At the rev-vdW-DF2//r²SCAN+rVV10 level, HCl adsorbed on α-quartz SiO2(10-10) with 7.6 vicinal silanols per nm² (coverage 0.76 per nm², intact) (remark: the same calculation in r2SCAN+rVV10 missed its lab check) shows an adsorption energy (negative if bound) of -0.37 eV.